Computed values

With DFT (r2SCAN), we obtain for a Zn atom (bonded to 4 O; 3.01 Å from the defect) at an O vacancy holding one H (charge +1; as H on metal; the missing O was bonded to 1 Ga and 2 Zn; nearest metals Ga at 1.9 Å, Zn at 2.0 Å, Zn at 2.8 Å, Zn at 3.0 Å and Zn at 3.3 Å) in amorphous 2:1:1 indium-gallium-zinc oxide (remark: such values missed their lab check; a learned potential made the glass) a ⁶⁷Zn quadrupolar coupling constant C_Q of -19.0 MHz and a quadrupolar asymmetry parameter η_Q of 0.72.

With RPBE//rev-vdW-DF2, we obtain for adsorbed NH on the (321) surface of molybdenum (surface cell area 1.11 nm²) (remark: the surface itself rearranges; a forced packing, past saturation) a mean formation energy per adsorbate at 21.6 per nm², against NH3(g) and H2(g) of 0.58 eV.

Calculations on the reaction Ru(PhEt)(Et-chd) → Ru(PhEt)* + Et-chd (Ru(PhEt)(Et-chd) = (1-ethyl-1,4-cyclohexadiene)(ethylbenzene)ruthenium) on amorphous HfO2 with 6.7 OH per nm² (1.19 nm² cell) with optB88-vdW//r2SCAN+rVV10 (remark: r2SCAN+rVV10 missed its lab check on barriers; a higher saddle may lie on the way; a lower path may exist; a structure isn't fully relaxed; one patch of a glass that a learned potential made; the saddle may be that of another motion) yield an apparent barrier (transition state vs. separated reactants) of 0.93 eV.

With DFT (r2SCAN), we obtain for an O vacancy with added H near the interface of amorphous HfO2 on amorphous In2O3 (2.0 Å into the amorphous HfO2 from interface 1) (remark: one site in one model; a lower structure may be missing; the passivant doesn't stay bonded at the defect; not checked against measurements) an energy gain on capture of a free H atom (positive if bound), Fermi level at the a-In2O3 valence band maximum of 5.03 eV, a dissociation energy for release of a free H atom, E_F at midgap of a-In2O3 of 4.47 eV and an E_b(H) at E_F = E_C of a-In2O3 (vs. free H atom, E_b > 0 means bound) of 3.91 eV.

Calculations on an adsorbed tin cluster of 5 atoms on clean TiN(100) (energetically best arrangement flat on the substrate) with r2SCAN+rVV10 yield a min. d(Sn–Sn), intracluster of 2.95 angstrom, a d_min to surface N of 2.23 angstrom, a q_B(cluster) of 0.07 e, a net spin magnetization of the cluster by Hirshfeld partitioning of 0.0 μ_B and an adhesion energy of the cluster to the support, without cluster relaxation energy (positive = attractive) of 6.96 eV.

With HSE06 (relaxed in HSE06), we obtain for an interstitial O2 molecule in amorphous In-Ga-Zn oxide (In:Ga:Zn = 5:1:6) (at a site beside a void where it rests at charge 0 as a triplet O2 molecule, with O bonded to no metal, and O bonded to no metal) (remark: a learned potential made the glass; not checked against measurements, and a related check on crystals missed; one site in one model) a defect correlation energy U_eff of 0.93 eV.

With LAK, we obtain for Y2Ni2Sn (space group Immm) (r2SCAN structure, axes a < b < c) an areal ballistic conductance for transport normal to the (111) plane of 0.495 ×10¹⁵ S/m².

Calculations on B at an interstitial site (B_i) in 4H-SiC (space group P6_3mc) (most favourable atomic arrangement for each defect charge) with hybrid DFT (HSE06) (remark: not checked against measurements) yield a charge-state +3 relaxation volume, Fermi level pinned to the valence band edge of 1.4 Å3, a ΔV_rel (q = +3, E_F = E_C) of 2.6 Å3, a formation energy shift per percent of tensile biaxial (001) strain, q = +3, at E_F = E_V of -147 meV/% and a ∂E_form/∂ε for [100] uniaxial loading with free lateral relaxation, tensile strain positive, charge +3, Fermi energy at the VBM of -58 meV/%.

With TASK, we obtain for a Si dangling bond (backed by three Si) near the interface of HfO2/SiO2 on Si(001) (model 2) (0.6 Å above the lower Si(001)/SiO2 interface, in the Si, interface 4) (remark: one site in one model; shallow levels aren't counted) an equilibrium trap charge state with E_F at E_v of Si of 0.00 e and an equilibrium charge state at E_F = E_C in Si of -1 e.

With harmonic transition-state theory on optB88-vdW//rev-vdW-DF2, we obtain for the reaction CH2N* → HCN* + H* on Ni(111) (remark: the same calculation in rev-vdW-DF2 missed its lab check on barriers) a log10 of the rate constant of the forward reaction in s⁻¹ at 200 °C of 4.5, a log10 of the rate constant of the forward reaction in s⁻¹ at 300 °C of 6.0, a log10 of the rate constant of the forward reaction in s⁻¹ at 400 °C of 7.1 and a log10 of the reverse rate constant in s⁻¹ at 300 °C, per site at unit coverages of 4.7.

Calculations on N at an interstitial site (N_i) in β-Ga2O3 (total magnetic moment 1 μB for q = +4 and 0 μB for q = +3) with DD-r2SCAN (remark: the same atoms are lower as another defect; such barriers missed their lab check, and real ones can be far lower) yield a classical electron trapping barrier from configuration-coordinate potential energy curves, defect charge +4 before capture of 0.80 eV and a Marcus barrier for conduction-band electron capture by the +4 charge state of 0.70 eV.

Calculations on gaseous Si(SiH3)F3 (name: trifluoro(silyl)silane) with ωB97X-D3(BJ) yield a ZPE of 0.944 eV, a lowest normal-mode frequency (harmonic) of 74 cm⁻¹ and a highest harmonic frequency ω_max of 2274 cm⁻¹.

Calculations on an S vacancy near the interface of amorphous SiO2 on single-layer MoS2 (distance 1.5 Å from interface 2 into the MoS2 monolayer, site bonded to 3 Mo atoms) with HSE06+D3(BJ) (remark: one site in one model; one charge is only metastable; a nearby site is lower; the defect moves or rebonds away from this site; not converged with the cell's size; a broken-symmetry spin state; this method missed its lab check) yield an ε(-1/-2) − E_VBM (monolayer MoS2) of 2.27 eV, a transition level below conduction band of monolayer MoS2 (-1/-2) of -0.15 eV, an ε(-1/-2) − E_VBM, a-SiO2 of 5.05 eV and an E_C − E_t (-1/-2, a-SiO2) of 2.43 eV.

With hybrid DFT (HSE06), we obtain for an O atom (bonded to 1 Sn at 2.11 Å and 2 In at 2.15 to 2.22 Å; bonded to the added Sn; 6.7 Å into the amorphous In3GaZn2O8 from the interface) at Sn on In's site with added H (charge +2; 7.1 Å into the amorphous In3GaZn2O8 from the interface) in a stack of a-Al2O3 on a-In3GaZn2O8 (remark: one small model of the interface) a ground-state O partial charge from intrinsic atomic orbitals of -0.83 e.

With ωB97X-D3(BJ), we obtain for gaseous Nb(NEt2) (name: (diethylamido)niobium) a distance between the niobium and nitrogen atoms of 1.957 angstrom.

Calculations on an O atom (bonded to 2 In and 1 Ga; 3.34 Å from the defect) at an O vacancy holding one H (charge +1; as H on metal; the missing O was bonded to 3 In; nearest metals In at 2.0 Å, In at 2.1 Å, In at 2.5 Å, Ga at 3.2 Å and In at 3.5 Å) in amorphous In-Ga oxide (In:Ga = 1:1) with HSE06 on r2SCAN geometries (remark: such values missed their lab check; a learned potential made the glass) yield a ¹⁷O NMR quadrupolar coupling parameter C_Q of 3.74 MHz.